Simulation summary

formula & system & method & remark & result \\
\hline
acetylacetonate deligation of adsorbed Al(acac)(CH3)2 to Al(CH3)2* + acac* on the Mo(111) surface & acac: acetylacetonate & harmonic transition-state theory on RPBE//rev-vdW-DF2 & - & log10 kb (s⁻¹ per site, unit coverages) at 300 °C 8.2; log10 of the reaction probability per gas-surface collision at 300 °C -0.9 \\
loss of the cyclic C(CH2)CHCHCHCH ligand from adsorbed Pt(cyclo-C(CH2)CHCHCHCH) to the Pt(111) surface, leaving Pt* & - & harmonic transition-state theory on optB88-vdW//rev-vdW-DF2 & the same calculation in rev-vdW-DF2 missed its lab check on barriers & log10 kb (s⁻¹ per site, unit coverages) at 300 °C 8.6 \\
*RhCl(CO)2 + *Al → *Rh(CO)2 + *AlCl on Rh(111) & - & harmonic transition-state theory on r²SCAN+rVV10//rev-vdW-DF2 & the same calculation in rev-vdW-DF2 missed its lab check on barriers; a ligand is bound by another atom than usual; the saddle is only one stage's, and another may be higher; DFT didn't follow the whole path; the slab's lower magnetic state isn't used & log10 kb (s⁻¹ per site, unit coverages) at 300 °C 2.7 \\
reaction Al(CH3)3* → Al(CH3)2* + CH3* on Al-terminated RuAl(100) precovered with 2.5 (EtCp) per nm² & cell cross-section 1.61 nm^2 & harmonic transition-state theory on optB88-vdW//rev-vdW-DF2 & the same calculation in rev-vdW-DF2 missed its lab check on clean surfaces' barriers; the layer rearranges into a higher form than its reference, and a lower one may exist; an adsorbed state may be short-lived; the barrier may be far too high, as the path may not begin at the reactant's lowest pose; the saddle has no imaginary mode on a rigid slab; the search may have missed a lower arrangement of the layer & log10 kb (s⁻¹ per site, unit coverages) at 300 °C 9.1 \\
H transfer to the surface (Si3H8* → SiH3SiHSiH3* + H*) on the Si-terminated Mo3Si(110) slab with a preadsorbed Cl layer of 8.9 atoms nm⁻² & cell cross-section 1.35 nm^2 & harmonic transition-state theory on r²SCAN+rVV10//rev-vdW-DF2 & the same calculation in rev-vdW-DF2 missed its lab check on clean surfaces' barriers; the layer rearranges into a higher form than its reference, and a lower one may exist; the saddle has no imaginary mode on a rigid slab; the barrier may be too low, as DFT didn't follow the whole path; the saddle is mainly another motion than the bond's breaking & log10 kb (s⁻¹ per site, unit coverages) at 300 °C -5.6 \\
adsorbed H2 reacting with adsorbed Cl to give adsorbed HCl plus adsorbed H on the Al/Rh-terminated (110) surface of RhAl precovered with 6.9 Cl per nm² & cell cross-section 1.01 nm^2 & harmonic transition-state theory on RPBE//rev-vdW-DF2 & an adsorbed state may be short-lived & log10 kb (s⁻¹ per site, unit coverages) at 300 °C 8.8 \\
the reaction SiH4* → SiH3* + H* on Ru(10-15) precovered with 8.9 O per nm² & 1.35 nm² cell & harmonic transition-state theory on optB88-vdW//rev-vdW-DF2 & the same calculation in rev-vdW-DF2 missed its lab check on clean surfaces' barriers; the layer rearranges into a higher form than its reference, and a lower one may exist; the search may have missed a lower arrangement of the layer; the saddle is mainly another motion than the bond's breaking & log10 kb (s⁻¹ per site, unit coverages) at 300 °C 5.9; base-10 logarithm of the reaction probability per incident gas molecule at 300 °C, if not blocked by the layer 0.0 \\
the reaction SiH3Cl* → SiH3* + Cl* on Si-terminated MnP-type RhSi(011) (axes b < a < c) precovered with 4.4 PF3 per nm² & 1.58 nm² cell & harmonic transition-state theory on RPBE//rev-vdW-DF2 & - & log10 kb (s⁻¹ per site, unit coverages) at 300 °C -3.2; base-10 logarithm of the reaction probability per incident gas molecule at 300 °C, if not blocked by the layer -26.6 \\
the reaction NH3* → NH2* + H* on Ir(211) precovered with 1.6 acac per nm² & 1.82 nm² cell, acac: acetylacetonate & harmonic transition-state theory on RPBE//rev-vdW-DF2 & the layer has a lower arrangement that the search missed; counts from the reactant's rearranged layer; the search may have missed a lower arrangement of the layer & log10 kb (s⁻¹ per site, unit coverages) at 300 °C -0.2 \\
adsorbed SiI3OCH(CH3)2 splitting into adsorbed CH3CH(CH3)O and SiI3 on the C54-TiSi2(131) slab (Si/Ti-terminated, axes a < b < c) & - & harmonic transition-state theory on RPBE//rev-vdW-DF2 & it probably has a faster way to split & log10 kb (s⁻¹ per site, unit coverages) at 300 °C -2.5; log10 of the reaction probability per gas-surface collision at 300 °C -1.2 \\
reaction NO* → N* + O* on Al/Cu-terminated θ-CuAl2(101) & - & harmonic transition-state theory on optB88-vdW//rev-vdW-DF2 & the same calculation in rev-vdW-DF2 missed its lab check on barriers; the surface itself rearranges & log10 kb (s⁻¹ per site, unit coverages) at 300 °C -16.5 \\
Br elimination from adsorbed SiBrI3 to adsorbed SiI3 on Si-terminated ZrSi2(021) (lattice axes c < a < b) & - & harmonic transition-state theory on r²SCAN+rVV10//rev-vdW-DF2 & the same calculation in rev-vdW-DF2 missed its lab check on barriers; the surface itself rearranges; only an estimate, as no saddle converged & log10 kb (s⁻¹ per site, unit coverages) at 300 °C -6.5; log10 of the reaction probability per gas-surface collision at 300 °C -0.6 \\
cyclo[C(CCH3)CHCHCHCH]* + * → cyclo[C(CCH2)CHCHCHCH]* + H* on CoSi2(110) (Co/Si-terminated) & - & harmonic transition-state theory on optB88-vdW//rev-vdW-DF2 & the same calculation in rev-vdW-DF2 missed its lab check on barriers & log10 kb (s⁻¹ per site, unit coverages) at 300 °C 10.4 \\
CH3CH2CH3* → CH3CH2CH2* + H* on the Si-terminated Mo5Si3(110) surface & - & harmonic transition-state theory on RPBE//rev-vdW-DF2 & - & log10 kb (s⁻¹ per site, unit coverages) at 300 °C 2.2; log10 of the reaction probability per gas-surface collision at 300 °C -16.5 \\
SiH3Cl* → SiH3* + Cl* on Si-terminated PtSi(011) (b < a < c) with 5.1 F nm⁻² preadsorbed & cell cross-section 1.58 nm^2 & harmonic transition-state theory on RPBE//rev-vdW-DF2 & the surface itself rearranges; the layer rearranges into a higher form than its reference, and a lower one may exist & log10 kb (s⁻¹ per site, unit coverages) at 300 °C 0.1 \\
the reaction Si3H8* → SiH3SiH2SiH2* + H* on Si-terminated tetragonal WSi2(112) precovered with 9.6 Si per nm² & 1.24 nm² cell & harmonic transition-state theory on r²SCAN+rVV10//rev-vdW-DF2 & the same calculation in rev-vdW-DF2 missed its lab check on clean surfaces' barriers; the surface itself rearranges & log10 kb (s⁻¹ per site, unit coverages) at 300 °C -2.3 \\